formula & space group & system & method & remark & isotropic hyperfine parameter a for zirconium-91 [MHz] \\
\hline
monoclinic ZrO$_2$ & P2$_1$/c & substitutional nitrogen on the oxygen site paired with substitutional carbon on the oxygen site (NO–CO), charge 0, spin 1/2, on the O site with 4 Zr at a mean 2.21 Å and the O site with 3 Zr at a mean 2.09 Å, about C1 symmetry, nucleus: Zr with 5 O at 2.05 to 2.20 Å, 1 N at 2.11 Å and 1 C at 2.17 Å, 2.11 Å from the atom with the most spin & DFT-HSE06 & this charge is never the stable one; the isotropic part is numerically unsure by about 3 MHz; the isotropic part lacks core polarization & 9.03 \\